When CsSnClI₂ (Pmmm) is calculated with PBE+D3(BJ), the incompressibility is 20 GPa.
When WMoN₂ (P3m1) ((101̄0) in-plane biaxial strain of -1.5%) is calculated with PBEsol, the c is 11.23 Å, the density ρ is 13.11 g/cm3, the avg. NN distance rNN is 2.129 Å, the min. W–1NN distance is 2.108 Å, the largest W–ligand distance in the first coordination shell is 2.212 Å and the strain along the (101̄0) plane normal is 1.160 %.
When MgSnTa₂O₈ (Amm2) is calculated with PBE, the cell volume per atom is 14.1 Å3/atom.
When BaSrCaMgSi₂O₈ (P3m1) (uniaxial strain ∥ [0001]: +3%) is calculated with PET-OMAD-S (machine-learned potential), the strain energy per atom is 7.223 meV per atom and the uniaxial stress σ (positive in tension) is 5.806 GPa.
When a sheet of GeSc2Te4 (+1.6% uniaxial strain along a shortest lattice vector) is calculated with SCAN, the CBM depth below vacuum is 4.53 eV.
When L12 TaIr₃ ((001) in-plane biaxial strain of +0.75%) is calculated with SCAN, the calculated E_gap is 0.00 eV.
When YSc₂In₂N₅ (R3m) ((0001) in-plane biaxial strain of +3%) is calculated with PBE, the electron effective mass is 0.62 m0.
When GeSc₂S₂Te₂ (Imm2) is calculated with PBE, the formation energy is -1.02 eV per atom.
We ran PBE+D3(BJ) on Cr₄SeTe₃ (P4mm) and found that its calculated E_gap is 0.00 eV.
When Ga5AlAs6 (Cm) (-1.5% biaxial strain in the (001) plane) is calculated with HSE06@PBE, the calculated E_gap is 1.18 eV.
When Co₃GeSi₄ (R3) is calculated with LDA, the mean density of states in a window of roughly ±0.2 eV centred on EF is 0.615 states/eV per atom.
When CoAu₃AgCd₃ (P4mm) is calculated with PBE, the a is 4.266 Å, the c is 7.987 Å, the density ρ is 12.51 g/cm3 and the avg. NN distance rNN is 2.878 Å.